Formula  System  Theory  Remark  Harm. freq. [cm⁻¹]
low-cristobalite SiO<sub>2</sub>(101) (single-silanol coverage: 4.9 nm⁻²)  band of the O-H stretch of OH bonded to Al and Hf (one mode per cell) at the reacting site after the step Hf-O-H* + AlMe3 → Hf-O-AlMe2* + CH4 (earlier: HfCl4 binds at O-H and loses Cl as HCl, then H2O replaces the grafted group's Cl with OH, releasing HCl (three times)), cell covering 1.6 square nanometres  DFT (PBEsol)  such values missed their lab check in r2SCAN+rVV10; the product may have lower forms  3758